Calculated properties

When Cd2Zn4S3Se3 (space group P3m1) (-0.5% biaxial strain in the (10-10) plane) is calculated with LDA, the strain energy is 0.486 meV per atom and the mean in-plane normal stress in the tension-positive convention is -0.596 GPa.

When anticotunnite Li2O ((001) in-plane biaxial strain of -1.2%) is calculated with PBEsol, the strain energy is 1.291 meV per atom and the mean in-plane normal stress in the tension-positive convention is -2.319 GPa.

When tetragonal MgO (space group P4_2/mnm) (uniaxially strained by -0.5% along [110]) is calculated with rigid-ion Morse (force field), the strain energy is 0.079 meV per atom and the uniaxial stress (+ tensile, − compressive) is -0.396 GPa.

When orthorhombic BaMg2SeS2 (space group Immm) (uniaxially strained by +3% along [001]) is calculated with PET-OMat-S+D3(BJ) (machine-learned potential), the strain energy is 5.488 meV per atom and the uniaxial stress (+ tensile, − compressive) is 2.377 GPa.

When Cu3AsS4 (space group P-43m) (+3% biaxial strain in the (111) plane) is calculated with PET-MAD-S 1.6 (machine-learned potential), the strain energy is 14.93 meV per atom and the mean in-plane normal stress in the tension-positive convention is 4.136 GPa.

When AlGa3P4 (space group P3m1) (+3.6% shear strain between [0001] and [1-100]) is calculated with PBEsol, the strain energy is 3.281 meV per atom and the shear stress is 1.443 GPa.

When ilmenite NiTiO3 (space group R-3) (+4.5% uniaxial strain along [1-100], other dimensions held) is calculated with PET-OMat-S (machine-learned potential) (remark: not the ground state), the strain energy is 19.13 meV per atom and the uniaxial stress (+ tensile, − compressive) is 12.71 GPa.

We ran HSE06 on orthorhombic Nb (space group Fddd) ((010) in-plane biaxial strain of +1.5%) (remark: doubtful) and found that its strain energy is 5.974 meV per atom.

We ran LDA on In3AlP2As2 (space group P3m1) (-1.5% uniaxial strain along [1-100]) and found that its strain energy is 1.574 meV per atom and its uniaxial stress (+ tensile, − compressive) is -1.342 GPa.

When monoclinic ZrW2S5Se (space group Cm) ((001) in-plane biaxial strain of +2.25%) is calculated with rev-vdW-DF2 (remark: doubtful), the strain energy is 7.188 meV per atom.

We ran OFR2 on monoclinic KInS (space group P2_1/m) ((001) in-plane biaxial strain of +2%) and found that its strain energy is 0.858 meV per atom and its mean in-plane normal stress in the tension-positive convention is 0.544 GPa.

We ran PET-OMAD-S (machine-learned potential) on orthorhombic ordered AlP0.75Sb0.25 (space group Amm2) (-3.6% axial strain along [100] at fixed cross-section) and found that its strain energy is 10.74 meV per atom and its uniaxial stress (+ tensile, − compressive) is -4.349 GPa.

We ran PBEsol on tetragonal Pb4CdS3Se2 (space group I4mm) ((110)-plane biaxial strain: +2.25%, cell clamped out of plane) and found that its strain energy is 10.99 meV per atom and its mean in-plane normal stress in the tension-positive convention is 2.780 GPa.

We ran PET-OMat-S (machine-learned potential) on C15 TaCr2 ((111)-plane biaxial strain: +2.25%, cell clamped out of plane) and found that its strain energy is 22.00 meV per atom and its mean in-plane normal stress in the tension-positive convention is 10.88 GPa.

When In2Ga2STe3 (space group P3m1) (+3% biaxial strain in the (0001) plane, other dimensions held) is calculated with rVV10, the strain energy is 13.25 meV per atom and the mean in-plane normal stress in the tension-positive convention is 2.067 GPa.

We ran PET-OMAD-S (machine-learned potential) on monoclinic PbCd2SeTe2 (space group Cm) (uniaxially strained by -0.75% along [010]) and found that its strain energy is 0.197 meV per atom and its uniaxial stress (+ tensile, − compressive) is -0.233 GPa.

When rhombohedral CuF3 (space group R-3c) ((10-10)-plane biaxial strain: +2.4%, cell clamped out of plane) is calculated with WC, the strain energy is 5.851 meV per atom and the mean in-plane normal stress in the tension-positive convention is 3.442 GPa.

We ran BEEF-vdW on tetragonal Cu2ZnGeTe4 (space group I-4) ((110) in-plane biaxial strain of -0.5%) and found that its strain energy is 0.414 meV per atom and its mean in-plane normal stress in the tension-positive convention is -0.424 GPa.

When rhombohedral Sc2S3 (space group R-3c) ((11-20) in-plane biaxial strain of -0.8%) is calculated with PBEsol, the strain energy is 1.009 meV per atom and the mean in-plane normal stress in the tension-positive convention is -0.985 GPa.

We ran LDA on trigonal ordered Sc0.5Ga0.5N (space group P3m1) (-4.5% axial strain along [1-100] at fixed cross-section) and found that its strain energy is 22.76 meV per atom and its uniaxial stress (+ tensile, − compressive) is -13.00 GPa.

When tetragonal AlP (space group P4_2/mnm) (+3% axial strain along [001] at fixed cross-section) is calculated with PBEsol, the strain energy is 9.119 meV per atom and the uniaxial stress (+ tensile, − compressive) is 4.500 GPa.

We ran PBEsol on akimotoite (MgSiO3) (space group R-3) (uniaxially strained by +1.5% along [1-100]) and found that its strain energy is 2.188 meV per atom and its uniaxial stress (+ tensile, − compressive) is 5.262 GPa.

We ran PBEsol on trigonal ordered BeCd0.5Zn1.5Te3 (space group P3m1) (+1.5% shear deformation between [1-100] and [11-20]) and found that its strain energy is 0.497 meV per atom and its shear stress is 0.395 GPa.

We ran PBEsol on trigonal BaV2PdO8 (space group P-3) ((11-20)-plane biaxial strain: +2%, cell clamped out of plane) and found that its strain energy is 3.608 meV per atom and its mean in-plane normal stress in the tension-positive convention is 1.977 GPa.

When trigonal Lu2O2Te (space group P-3m1) ((10-10)-plane biaxial strain: +1%, cell clamped out of plane) is calculated with r2SCAN, the strain energy is 2.969 meV per atom and the mean in-plane normal stress in the tension-positive convention is 2.599 GPa.

When monoclinic ordered AlP0.625Sb0.375 (space group Pm) ((010) in-plane biaxial strain of +2.25%) is calculated with r2SCAN, the strain energy is 11.38 meV per atom and the mean in-plane normal stress in the tension-positive convention is 3.380 GPa.

When MgHgZn2Te4 (space group P3m1) (-2% biaxial strain in the (0001) plane) is calculated with PET-OMat-S (machine-learned potential), the strain energy is 6.310 meV per atom and the mean in-plane normal stress in the tension-positive convention is -1.568 GPa.

We ran PBEsol on rhombohedral PbSnSSe (space group R3m) ((0001) in-plane biaxial strain of -2%) and found that its strain energy is 5.495 meV per atom and its mean in-plane normal stress in the tension-positive convention is -1.656 GPa.

When rhombohedral ordered Mg0.2Cd0.2Zn0.6S (space group R3m) ((0001)-plane biaxial strain: +2%, cell clamped out of plane) is calculated with PET-OMat-S (machine-learned potential), the strain energy is 7.413 meV per atom and the mean in-plane normal stress in the tension-positive convention is 2.601 GPa.

When tetragonal ordered Mg0.5Zn0.5Te (space group P-4m2) (uniaxially strained by -2.4% along [001]) is calculated with TM, the strain energy is 1.326 meV per atom and the uniaxial stress (+ tensile, − compressive) is -0.847 GPa.

When Sc2InGaN4 (space group R3m) (+2.4% uniaxial strain along [0001], other dimensions held) is calculated with r2SCAN, the strain energy is 8.136 meV per atom and the uniaxial stress (+ tensile, − compressive) is 9.916 GPa.

We ran PET-MAD-S 1.6 (machine-learned potential) on Ca3Cu2Zn2P4 (space group P-3m1) (-3% uniaxial strain along [0001]) and found that its strain energy is 5.184 meV per atom and its uniaxial stress (+ tensile, − compressive) is -2.951 GPa.